[DFT (r2SCAN)] W at the Σ3(111)[1-10] coherent twin boundary in fcc Ir, on Ir sites, solute coverage 1.3 atoms/nm²: shortest W-Ir contact = 2.70 Å, tungsten solute charge by Bader partitioning = 1.37 e, solute-induced expansion normal to the boundary (relative to the clean boundary) = 0.01 Å